Relaxed structures from a DFT study of these cases:
- N on C's site with added H near the interface of nitrided SiO2 on the polar faces of 4H-SiC
- N on C's site near the interface of nitrided SiO2 on the polar faces of 4H-SiC

They can include metastable forms and reference structures, such as a clean host or a free molecule. Learned potentials proposed many of the starting structures, and made any amorphous part.

A periodic cell (C82H4N14O62Si122, charge +2), relaxed in r2SCAN:
284
Lattice="11.0972 0 0 -0.4268 11.089 0 -0.4669 -0.38 26.8402" pbc="T T T"
C 8.004 0.705 0.543
C 2.043 2.063 0.71
C 6.362 6.518 0.745
C 3.302 7.292 0.685
C 0.225 7.951 0.68
C 10.147 2.942 0.793
N 5.026 1.383 0.92
C 1.233 5.061 0.864
N 8.396 8.791 0.888
N 5.428 9.57 0.859
N 2.469 10.255 0.943
N 10.563 10.975 0.902
N 7.114 3.611 0.973
N 4.213 4.292 0.968
N 9.268 5.826 1.011
Si 7.124 10.013 1.236
Si 1.596 0.33 1.342
Si 9.746 1.141 1.293
Si 6.702 1.906 1.337
Si 3.776 2.596 1.337
Si 5.047 7.855 1.256
Si 2.011 8.555 1.317
Si 10.066 9.292 1.282
Si 4.162 10.761 1.338
Si 0.781 3.333 1.413
Si 8.796 4.137 1.419
Si 5.862 4.783 1.421
Si 2.963 5.521 1.412
Si 8.068 7.079 1.391
Si -0.14 6.252 1.455
C 9.705 1.136 3.215
C 6.732 1.861 3.239
C 3.737 2.603 3.245
C 5.012 7.777 3.188
C 2.01 8.502 3.229
C 10.146 9.243 3.213
C 7.149 10.03 3.18
C 4.169 10.734 3.235
C 1.603 0.383 3.252
C 0.763 3.337 3.294
C 8.851 4.09 3.297
C 5.876 4.835 3.296
C 2.9 5.569 3.29
C -0.101 6.291 3.316
C 8 7.061 3.277
Si 3.327 0.88 3.848
Si 6.716 8.299 3.844
Si 3.731 9.008 3.844
Si 8.854 10.488 3.828
Si 6.301 0.143 3.858
Si 0.319 1.609 3.866
Si 8.428 2.357 3.877
Si 5.45 3.098 3.878
Si 2.474 3.835 3.895
Si 10.564 4.566 3.911
Si 7.576 5.332 3.908
Si 4.602 6.068 3.89
Si 1.609 6.79 3.895
Si 9.708 7.541 3.894
Si 0.741 9.742 3.855
C 6.302 0.141 5.773
C 3.35 0.891 5.75
C 0.329 1.603 5.796
C 8.439 2.349 5.786
C 5.461 3.103 5.777
C 2.466 3.84 5.79
C 10.566 4.572 5.802
C 7.579 5.325 5.799
C 4.596 6.066 5.788
C 1.601 6.798 5.796
C 9.707 7.545 5.796
C 6.709 8.282 5.767
C 3.728 9.009 5.766
C 0.749 9.754 5.793
C 8.848 10.479 5.752
Si 1.664 0.395 6.261
Si 9.702 1.097 6.372
Si 6.726 1.865 6.396
Si 3.762 2.623 6.381
Si 0.755 3.347 6.391
Si 8.852 4.086 6.4
Si 5.872 4.832 6.408
Si 2.892 5.571 6.403
Si -0.112 6.308 6.404
Si 7.992 7.049 6.402
Si 5.008 7.783 6.405
Si 2.029 8.514 6.405
Si 10.122 9.268 6.389
Si 7.138 9.994 6.39
Si 4.176 10.728 6.383
N 1.877 0.46 8.143
C 9.67 1.101 8.278
C 6.704 1.877 8.296
C 3.767 2.625 8.272
C 0.745 3.311 8.281
C 8.842 4.08 8.282
C 5.859 4.825 8.304
C 2.879 5.569 8.29
C -0.127 6.31 8.29
C 7.978 7.021 8.305
C 4.991 7.778 8.306
C 1.994 8.54 8.314
C 10.098 9.236 8.31
C 7.122 9.988 8.303
C 4.163 10.737 8.295
H 0.903 0.266 8.366
Si 5.008 1.378 8.942
Si 2.103 2.165 8.883
Si 10.095 2.839 8.891
Si 7.138 3.603 8.943
Si 4.162 4.35 8.949
Si 1.171 5.099 8.897
Si 9.274 5.796 8.943
Si 7.914 0.631 8.951
Si 6.264 6.54 8.95
Si 3.289 7.282 8.961
Si 0.294 8.012 8.977
Si 8.351 8.719 8.956
Si 5.42 9.485 8.951
Si 2.514 10.209 8.953
Si 10.038 10.824 9.156
C 2.028 2.052 10.719
C 10.076 2.83 10.732
C 7.969 0.631 10.844
C 4.985 1.368 10.831
C 7.132 3.597 10.836
C 1.159 5.101 10.755
C 9.265 5.797 10.843
C 6.263 6.541 10.844
C 8.395 8.769 10.846
C 5.399 9.483 10.848
C 2.403 10.239 10.837
C -0.162 -0.115 10.889
C 4.139 4.327 10.856
C 3.269 7.271 10.864
C 0.269 8.013 10.874
Si 0.721 3.334 11.163
Si 1.58 0.393 11.505
Si 9.667 1.171 11.499
Si 6.683 1.882 11.463
Si 3.701 2.6 11.471
Si 8.853 4.066 11.462
Si 5.856 4.819 11.497
Si 2.838 5.538 11.505
Si -0.129 6.264 11.513
Si 7.973 7.03 11.461
Si 4.976 7.747 11.51
Si 1.976 8.49 11.499
Si 10.095 9.231 11.539
Si 7.097 9.993 11.484
Si 4.135 10.732 11.472
C 0.731 3.318 12.884
C 6.671 1.882 13.323
C 7.987 7.052 13.318
C 9.71 1.169 13.37
C 3.676 2.606 13.369
C 8.893 4.045 13.374
C 5.895 4.828 13.404
C 2.817 5.5 13.435
C 4.957 7.72 13.423
C 1.959 8.487 13.372
C 10.096 9.303 13.416
C 7.095 10.004 13.359
C 4.123 10.711 13.351
C 1.576 0.409 13.478
C -0.134 6.246 13.456
Si 0.352 1.836 13.918
Si 2.207 3.733 13.904
Si -0.379 4.377 13.921
Si 3.673 8.982 13.942
Si 6.24 0.159 13.969
Si 3.323 0.885 14.012
Si 8.386 2.361 13.962
Si 5.409 3.127 14.011
Si 7.652 5.326 13.951
Si 9.664 7.569 13.992
Si 6.685 8.256 13.996
Si 8.783 10.546 13.98
Si 4.542 5.96 14.076
Si 1.562 6.731 14.104
Si 0.71 9.735 14.092
C 0.734 3.29 15.207
H 6.694 8.251 15.475
O 3.618 0.967 15.631
O 8.368 2.188 15.592
O 7.952 5.448 15.557
O 3.476 8.953 15.558
O 8.53 10.736 15.604
N 6.279 0.408 15.703
O 4.543 5.679 15.708
N 9.492 7.775 15.691
N 5.354 3.103 15.761
N 0.729 9.428 15.827
N 1.635 6.8 15.87
Si 7.899 0.75 16.23
Si 5.033 1.464 16.315
H 0.719 3.264 16.296
Si 2.132 8.442 16.321
Si 8.986 6.314 16.462
O 10.367 5.443 16.694
Si -0.63 8.778 16.723
Si 5.004 4.499 16.76
Si 0.617 6.253 17.196
O 6.127 5.174 17.719
O 0.034 7.684 17.729
O 7.889 0.863 17.8
O 3.907 3.932 17.846
O 8.227 6.764 17.779
O 2.598 8.427 17.838
O 9.754 9.695 17.84
O 4.886 1.516 17.923
O 1.169 5.652 18.612
Si 6.874 6.343 18.554
O 5.958 7.67 18.709
O 0.284 0.646 18.836
Si 3.987 2.594 18.78
O 2.507 1.996 18.988
Si 10.012 10.471 19.238
Si 7.614 0.378 19.315
Si 2.471 8.855 19.383
O 6.022 10.334 19.352
O 2.081 10.423 19.384
Si 1.722 0.739 19.588
O 9.003 -0.246 19.805
Si 5.535 8.827 19.769
O 7.439 5.794 19.953
Si 0.69 6.366 20.038
O 3.946 8.764 20.018
O 10.15 6.203 20.116
O 1.428 7.831 20.098
O 7.412 1.733 20.163
O 4.638 2.814 20.229
O -0.374 9.799 20.567
Si 8.815 5.513 20.765
O 8.938 3.888 20.884
O 1.416 0.856 21.188
O 6.231 8.432 21.165
Si 7.928 2.708 21.364
O 1.209 5.64 21.394
Si 5.138 2.617 21.752
Si 0.214 10.659 21.84
O 6.557 3.383 21.928
O 5.438 1.07 22.159
O 8.59 6.149 22.225
O 7.589 10.427 22.166
O 8.664 1.832 22.516
Si 6.608 9.202 22.519
O 10.53 0.022 22.788
O 3.99 3.123 22.757
O 1.271 9.891 22.803
Si 8.977 0.319 23.004
Si 1.312 5.779 22.996
O 5.311 9.804 23.267
O 2.376 6.914 23.439
Si 5.281 0.235 23.536
Si 7.741 6.616 23.494
O 7.349 8.17 23.474
O 1.837 4.373 23.569
O 6.407 5.711 23.661
O -0.079 6.139 23.73
O 3.722 0.224 23.882
Si 3.197 3.664 24.042
Si 2.043 10.348 24.158
O 8.632 0.008 24.577
O 4.605 7.318 24.733
O 6.142 0.871 24.782
O 4.212 4.68 24.792
Si 5.312 5.859 24.827
O 8.645 6.528 24.816
Si 3.005 7.521 24.787
O 2.578 9.052 24.943
O 1.513 0.121 25.134
O 2.667 2.533 25.078
Si 10.14 6.055 25.082
O -0.042 2.156 25.204
O 8.277 2.374 25.352
Si 7.608 0.871 25.496
O 10.005 4.473 25.467
Si 1.437 1.649 25.663
Si 9.748 2.914 25.804
O 2.524 6.698 26.119
O -0.275 7.146 26.119
O 6.16 5.847 26.205
H 0.807 4.685 26.613

A periodic cell (C82H4N14O62Si122, charge +2), relaxed in r2SCAN:
284
Lattice="11.0972 0 0 -0.4268 11.089 0 -0.4669 -0.38 26.8402" pbc="T T T"
C 7.979 0.712 0.542
C 2.019 2.071 0.704
C 6.338 6.517 0.736
C 3.278 7.295 0.685
C 0.194 7.956 0.675
C 10.123 2.948 0.79
N 5 1.389 0.915
C 1.209 5.064 0.854
N 8.363 8.795 0.879
N 5.399 9.579 0.857
N 2.441 10.256 0.946
N 10.534 10.981 0.892
N 7.089 3.614 0.971
N 4.19 4.288 0.966
N 9.237 5.829 1
Si 5.029 7.857 1.237
Si 7.097 10.022 1.236
Si 1.566 0.342 1.327
Si 9.718 1.148 1.294
Si 6.678 1.91 1.337
Si 3.75 2.595 1.342
Si 1.984 8.562 1.31
Si 10.031 9.299 1.266
Si 4.138 10.774 1.331
Si 0.755 3.337 1.412
Si 8.769 4.14 1.417
Si 5.838 4.783 1.421
Si 2.943 5.515 1.397
Si -0.174 6.251 1.436
Si 8.04 7.083 1.387
C 1.571 0.402 3.231
C 9.678 1.142 3.215
C 6.705 1.866 3.239
C 5 7.772 3.167
C 10.106 9.246 3.194
C 7.12 10.036 3.18
C 4.141 10.756 3.229
C 3.708 2.598 3.255
C 0.739 3.342 3.292
C 8.824 4.094 3.295
C 5.85 4.834 3.296
C 2.884 5.561 3.272
C -0.137 6.288 3.296
C 7.975 7.063 3.272
C 1.986 8.51 3.262
Si 1.573 6.746 3.838
Si 6.699 8.304 3.847
Si 3.759 9.026 3.789
Si 0.677 9.786 3.806
Si 8.823 10.498 3.836
Si 6.277 0.154 3.866
Si 3.28 0.882 3.872
Si 0.29 1.618 3.875
Si 8.4 2.362 3.882
Si 5.423 3.097 3.89
Si 2.449 3.832 3.902
Si 10.535 4.564 3.913
Si 7.551 5.334 3.913
Si 4.582 6.068 3.887
Si 9.68 7.543 3.889
C 1.574 6.775 5.749
C 3.746 9.025 5.717
C 0.696 9.78 5.744
C 6.268 0.146 5.778
C 3.277 0.881 5.794
C 0.3 1.611 5.793
C 8.41 2.356 5.783
C 5.427 3.099 5.787
C 2.443 3.849 5.795
C 10.545 4.579 5.801
C 7.552 5.33 5.801
C 4.574 6.071 5.784
C 9.683 7.544 5.786
C 6.684 8.287 5.768
C 8.83 10.483 5.755
Si 2.011 8.537 5.85
Si 1.581 0.394 6.371
Si 9.679 1.113 6.391
Si 6.704 1.868 6.414
Si 3.726 2.619 6.405
Si 0.732 3.352 6.405
Si 8.826 4.09 6.407
Si 5.849 4.829 6.419
Si 2.884 5.572 6.414
Si -0.147 6.313 6.411
Si 7.968 7.053 6.417
Si 4.993 7.777 6.418
Si 10.095 9.254 6.41
Si 7.117 10.002 6.404
Si 4.14 10.748 6.402
H 1.936 8.191 7.518
N 1.58 0.366 8.275
C 9.705 1.104 8.274
C 6.705 1.865 8.305
C 3.717 2.595 8.285
C 0.733 3.324 8.287
C 8.823 4.091 8.28
C 5.838 4.824 8.31
C 2.867 5.581 8.299
C -0.133 6.314 8.292
C 7.978 7.053 8.312
C 4.974 7.785 8.315
C 10.133 9.27 8.309
C 7.113 10.002 8.301
C 4.111 10.735 8.301
C 1.982 8.51 8.561
Si 7.981 0.63 8.947
Si 5 1.375 8.949
Si 2.033 2.109 8.904
Si 10.084 2.845 8.88
Si 7.125 3.598 8.946
Si 1.161 5.099 8.912
Si 9.258 5.804 8.946
Si -0.146 -0.11 8.957
Si 4.137 4.334 8.961
Si 6.268 6.551 8.957
Si 3.316 7.255 9.049
Si 0.237 8.003 9.042
Si 8.396 8.78 8.954
Si 5.41 9.496 8.963
Si 2.445 10.258 8.998
C 2.031 2.056 10.742
C 10.078 2.839 10.723
C -0.104 -0.094 10.838
C 7.984 0.636 10.837
C 4.987 1.367 10.836
C 7.13 3.601 10.836
C 1.159 5.11 10.768
C 9.265 5.802 10.844
C 6.268 6.549 10.849
C 8.407 8.786 10.842
C 4.137 4.327 10.864
C 3.285 7.261 10.922
C 0.253 8.012 10.916
C 5.403 9.487 10.857
C 2.409 10.242 10.876
Si 0.719 3.338 11.172
Si 1.58 0.4 11.541
Si 9.701 1.151 11.455
Si 6.696 1.878 11.459
Si 3.703 2.599 11.479
Si 8.855 4.067 11.459
Si 5.86 4.824 11.499
Si 2.839 5.53 11.534
Si -0.135 6.266 11.534
Si 7.984 7.05 11.458
Si 4.991 7.753 11.538
Si 1.974 8.491 11.527
Si 10.102 9.283 11.516
Si 7.111 10.004 11.477
Si 4.141 10.733 11.488
C 0.733 3.326 12.893
C 9.721 1.172 13.345
C 6.677 1.887 13.32
C 7.993 7.062 13.317
C 3.681 2.61 13.379
C 8.896 4.051 13.37
C 5.898 4.835 13.405
C 4.969 7.729 13.445
C 1.963 8.491 13.395
C 10.103 9.321 13.409
C 7.103 10.013 13.357
C 4.13 10.716 13.367
C 1.585 0.418 13.507
C 2.82 5.5 13.457
C -0.133 6.249 13.471
Si 0.35 1.839 13.923
Si 8.398 2.361 13.945
Si 2.208 3.733 13.918
Si -0.379 4.38 13.93
Si 7.658 5.334 13.947
Si 6.25 0.166 13.972
Si 3.33 0.891 14.029
Si 5.418 3.132 14.012
Si 9.669 7.587 13.987
Si 6.699 8.269 14.004
Si 3.68 8.988 13.96
Si 8.794 10.559 13.973
Si 4.55 5.965 14.086
Si 1.563 6.734 14.118
Si 0.71 9.746 14.104
C 0.728 3.292 15.217
H 6.719 8.267 15.483
O 3.631 0.975 15.647
O 8.384 2.195 15.579
O 7.953 5.457 15.555
O 3.479 8.96 15.577
O 8.545 10.748 15.6
N 6.293 0.418 15.707
O 4.552 5.688 15.717
N 9.495 7.786 15.69
N 5.367 3.11 15.765
N 0.729 9.437 15.84
N 1.635 6.807 15.883
Si 7.915 0.762 16.224
Si 5.049 1.472 16.321
H 0.711 3.264 16.305
Si 2.13 8.451 16.329
Si 8.986 6.324 16.458
O 10.364 5.452 16.701
Si -0.633 8.787 16.728
Si 5.011 4.503 16.761
Si 0.612 6.262 17.203
O 6.13 5.176 17.727
O 0.026 7.692 17.739
O 7.905 0.881 17.798
O 3.908 3.939 17.844
O 8.226 6.774 17.776
O 2.591 8.434 17.849
O 9.743 9.701 17.845
O 4.9 1.528 17.931
Si 6.874 6.354 18.549
O 1.163 5.662 18.62
O 5.956 7.681 18.702
O 0.286 0.651 18.834
Si 3.99 2.603 18.778
O 2.511 2 18.991
Si 10.006 10.481 19.236
Si 7.616 0.394 19.307
O 6.027 10.346 19.345
Si 2.471 8.863 19.391
O 2.081 10.431 19.4
Si 1.721 0.747 19.59
O 9.003 -0.224 19.813
Si 5.537 8.84 19.759
O 7.434 5.813 19.954
Si 0.685 6.38 20.04
O 3.949 8.776 20.021
O 10.145 6.221 20.127
O 1.429 7.841 20.112
O 7.404 1.746 20.163
O 4.633 2.833 20.231
O -0.382 9.806 20.568
Si 8.808 5.528 20.765
O 8.931 3.902 20.887
O 1.405 0.867 21.19
O 6.235 8.444 21.157
Si 7.922 2.72 21.362
O 1.201 5.648 21.396
Si 5.131 2.63 21.751
Si 0.202 10.668 21.836
O 6.551 3.391 21.935
O 5.423 1.081 22.155
O 8.576 6.159 22.228
O 7.574 10.444 22.171
O 8.661 1.846 22.517
Si 6.596 9.214 22.513
O 10.521 0.028 22.79
O 3.984 3.135 22.76
O 1.258 9.898 22.803
Si 8.969 0.332 23.003
Si 1.3 5.788 22.995
O 5.291 9.81 23.256
O 2.366 6.921 23.443
Si 5.265 0.242 23.527
Si 7.721 6.63 23.489
O 7.332 8.184 23.476
O 1.822 4.382 23.571
O 6.381 5.73 23.655
O -0.091 6.15 23.73
O 3.707 0.234 23.88
Si 3.183 3.673 24.039
Si 2.028 10.359 24.155
O 8.624 0.022 24.579
O 6.125 0.872 24.778
O 4.19 4.692 24.797
Si 5.295 5.866 24.827
O 8.624 6.537 24.813
O 4.586 7.327 24.765
Si 2.986 7.533 24.791
O 2.562 9.065 24.946
O 1.498 0.13 25.135
O 2.649 2.543 25.076
Si 10.119 6.062 25.073
O -0.064 2.164 25.201
O 8.252 2.385 25.353
Si 7.589 0.878 25.491
O 9.984 4.482 25.463
Si 1.417 1.661 25.656
Si 9.724 2.922 25.799
O 2.483 6.716 26.122
O -0.298 7.154 26.116
O 6.15 5.837 26.202
H 0.781 4.68 26.603

A periodic cell (C82H4N14O62Si122), relaxed in r2SCAN:
284
Lattice="11.0972 0 0 -0.4268 11.089 0 -0.4669 -0.38 26.8402" pbc="T T T"
C 7.983 0.701 0.547
C 2.025 2.058 0.715
C 3.286 7.286 0.691
C 0.207 7.948 0.686
C 10.127 2.94 0.796
C 6.339 6.513 0.758
N 5.002 1.375 0.931
C 1.214 5.061 0.86
N 8.372 8.785 0.89
N 5.4 9.566 0.873
N 2.448 10.249 0.943
N 10.541 10.97 0.899
N 7.093 3.606 0.975
N 4.191 4.279 0.98
N 9.249 5.823 1.008
Si 9.727 1.135 1.311
Si 5.026 7.851 1.282
Si 1.995 8.547 1.327
Si 10.044 9.288 1.298
Si 7.1 10.007 1.258
Si 1.574 0.323 1.363
Si 6.678 1.901 1.356
Si 3.754 2.583 1.371
Si 0.763 3.335 1.42
Si 8.775 4.135 1.433
Si 5.84 4.773 1.44
Si 2.943 5.513 1.427
Si 8.047 7.075 1.408
Si 4.134 10.758 1.37
Si -0.159 6.251 1.467
C 9.682 1.135 3.215
C 6.707 1.854 3.247
C 4.994 7.77 3.2
C 1.997 8.491 3.22
C 10.125 9.238 3.212
C 7.125 10.029 3.186
C 1.572 0.376 3.252
C 3.708 2.583 3.271
C 0.746 3.34 3.283
C 8.83 4.087 3.301
C 5.854 4.824 3.307
C 2.883 5.562 3.295
C -0.12 6.288 3.318
C 7.979 7.055 3.282
C 4.134 10.734 3.261
Si 8.834 10.486 3.849
Si 6.272 0.139 3.883
Si 3.27 0.863 3.916
Si 0.3 1.614 3.877
Si 8.405 2.352 3.896
Si 5.422 3.085 3.904
Si 2.452 3.829 3.913
Si 10.546 4.562 3.921
Si 7.556 5.327 3.925
Si 4.583 6.061 3.906
Si 1.591 6.785 3.906
Si 9.689 7.539 3.913
Si 6.699 8.297 3.861
Si 3.71 9.002 3.863
Si 0.728 9.729 3.865
C 0.753 9.696 5.75
C 8.823 10.478 5.748
C 6.264 0.137 5.787
C 3.241 0.857 5.826
C 0.297 1.65 5.756
C 8.409 2.348 5.787
C 5.422 3.086 5.795
C 2.448 3.836 5.799
C 10.546 4.574 5.804
C 7.554 5.322 5.806
C 4.581 6.061 5.795
C 1.59 6.783 5.8
C 9.688 7.543 5.797
C 6.696 8.281 5.772
C 3.716 8.998 5.775
Si 1.471 0.337 6.424
Si 9.705 1.101 6.405
Si 6.706 1.858 6.415
Si 3.713 2.588 6.408
Si 0.736 3.345 6.396
Si 8.831 4.08 6.404
Si 5.849 4.819 6.419
Si 2.878 5.561 6.412
Si -0.132 6.309 6.407
Si 7.983 7.051 6.416
Si 4.999 7.782 6.415
Si 2.017 8.503 6.409
Si 10.131 9.283 6.426
Si 7.126 9.999 6.403
Si 4.124 10.729 6.409
H -0.012 -0.097 7.123
N 1.675 0.386 8.343
C 9.661 1.139 8.295
C 6.701 1.864 8.309
C 3.729 2.598 8.293
C 0.742 3.306 8.288
C 8.827 4.095 8.282
C 5.845 4.818 8.312
C 2.877 5.566 8.296
C -0.127 6.293 8.289
C 7.976 7.042 8.313
C 4.992 7.779 8.312
C 1.998 8.534 8.32
C 10.116 9.207 8.331
C 7.128 9.996 8.304
C 4.135 10.731 8.314
Si -0.127 -0.114 8.815
Si 7.979 0.634 8.944
Si 5.002 1.369 8.944
Si 2.056 2.094 8.909
Si 10.084 2.846 8.878
Si 7.132 3.593 8.938
Si 1.169 5.085 8.893
Si 9.267 5.807 8.934
Si 6.271 6.544 8.945
Si 5.425 9.494 8.949
Si 4.145 4.331 8.951
Si 3.289 7.286 8.959
Si 0.291 8.003 8.963
Si 8.408 8.763 8.95
Si 2.461 10.228 8.977
C 10.09 2.844 10.725
C -0.091 -0.093 10.787
C 7.989 0.632 10.839
C 4.996 1.368 10.839
C 2.046 2.065 10.751
C 7.141 3.598 10.835
C 1.169 5.104 10.756
C 9.274 5.804 10.839
C 6.277 6.545 10.844
C 8.414 8.781 10.842
C 4.149 4.328 10.861
C 3.282 7.272 10.867
C 0.287 8.012 10.868
C 5.416 9.485 10.851
C 2.426 10.233 10.867
Si 0.731 3.337 11.162
Si 9.723 1.139 11.421
Si 6.706 1.874 11.449
Si 8.868 4.068 11.446
Si 7.992 7.05 11.444
Si 1.582 0.392 11.501
Si 3.711 2.601 11.472
Si 5.869 4.823 11.485
Si 2.847 5.541 11.497
Si -0.118 6.275 11.496
Si 4.99 7.752 11.5
Si 1.986 8.492 11.496
Si 10.127 9.291 11.46
Si 7.122 10 11.464
Si 4.147 10.729 11.471
C 0.742 3.328 12.886
C 9.733 1.168 13.329
C 6.688 1.885 13.318
C 8.001 7.059 13.309
C 3.693 2.612 13.379
C 8.906 4.052 13.366
C 5.908 4.833 13.401
C 2.829 5.505 13.436
C 4.972 7.724 13.423
C 1.973 8.489 13.379
C 10.119 9.317 13.38
C 7.113 10.009 13.351
C 4.14 10.713 13.36
C 1.596 0.417 13.494
C -0.124 6.253 13.451
Si 0.362 1.838 13.905
Si 8.414 2.357 13.928
Si 2.218 3.737 13.903
Si -0.37 4.383 13.912
Si 7.667 5.332 13.934
Si 3.689 8.985 13.939
Si 8.811 10.555 13.947
Si 6.26 0.161 13.956
Si 3.337 0.888 14.014
Si 5.429 3.129 13.999
Si 9.681 7.588 13.959
Si 6.703 8.264 13.982
Si 4.556 5.965 14.064
Si 1.571 6.735 14.092
Si 0.72 9.746 14.075
C 0.738 3.298 15.207
H 6.713 8.255 15.463
O 3.643 0.969 15.64
O 8.4 2.189 15.569
O 7.954 5.458 15.55
O 3.492 8.95 15.563
O 8.563 10.739 15.585
N 6.307 0.41 15.701
O 4.555 5.683 15.706
N 9.509 7.786 15.672
N 5.38 3.105 15.761
N 0.74 9.437 15.825
N 1.638 6.804 15.871
Si 7.932 0.754 16.201
Si 5.062 1.466 16.304
H 0.72 3.272 16.296
Si 2.137 8.447 16.303
Si 8.99 6.33 16.438
Si 5.017 4.499 16.741
O 10.362 5.454 16.707
Si -0.62 8.786 16.705
Si 0.615 6.265 17.186
O 6.131 5.174 17.72
O 0.033 7.695 17.73
O 7.926 0.87 17.78
O 3.92 3.935 17.84
O 8.228 6.784 17.76
O 2.595 8.433 17.831
O 9.76 9.699 17.833
O 4.908 1.519 17.921
Si 6.879 6.354 18.529
O 1.164 5.663 18.611
O 5.956 7.678 18.692
O 0.282 0.656 18.833
Si 3.998 2.593 18.762
O 2.515 1.996 18.974
Si 10.011 10.475 19.225
Si 7.623 0.387 19.283
O 6.029 10.343 19.326
Si 2.47 8.861 19.369
O 2.078 10.429 19.383
Si 1.722 0.746 19.578
Si 5.538 8.839 19.745
O 9.003 -0.242 19.8
O 7.439 5.814 19.939
Si 0.685 6.379 20.03
O 3.949 8.78 20.004
O 7.411 1.737 20.142
O 10.144 6.219 20.118
O 1.433 7.84 20.099
O 4.629 2.811 20.224
O -0.375 9.809 20.561
Si 8.808 5.522 20.754
O 8.929 3.894 20.866
O 6.233 8.447 21.143
O 1.413 0.868 21.179
Si 7.921 2.71 21.346
O 1.194 5.651 21.39
Si 5.131 2.616 21.746
Si 0.208 10.672 21.832
O 6.55 3.385 21.91
O 5.44 1.071 22.152
O 8.574 6.139 22.221
O 7.59 10.427 22.162
O 8.656 1.835 22.499
Si 6.603 9.204 22.506
O 10.522 0.036 22.778
O 3.986 3.117 22.755
O 1.263 9.902 22.795
Si 8.968 0.326 23.005
Si 1.295 5.78 22.995
O 5.304 9.805 23.248
O 2.349 6.921 23.438
Si 5.277 0.236 23.531
O 1.833 4.371 23.547
Si 7.729 6.608 23.494
O 7.335 8.162 23.455
O 6.398 5.701 23.666
O -0.097 6.125 23.73
O 3.715 0.226 23.863
Si 3.185 3.659 24.04
Si 2.035 10.356 24.155
O 8.618 0.008 24.572
O 4.592 7.316 24.69
O 6.136 0.865 24.775
O 4.2 4.677 24.782
Si 5.298 5.859 24.83
O 8.636 6.534 24.809
Si 2.994 7.522 24.785
O 2.575 9.057 24.927
O 1.503 0.129 25.121
O 2.647 2.531 25.067
Si 10.126 6.049 25.092
O -0.056 2.155 25.207
O 8.266 2.365 25.346
Si 7.596 0.863 25.514
O 9.979 4.466 25.456
Si 1.422 1.65 25.679
Si 9.731 2.908 25.818
O 2.53 6.696 26.113
O -0.288 7.144 26.115
O 6.131 5.861 26.208
H 0.795 4.692 26.61
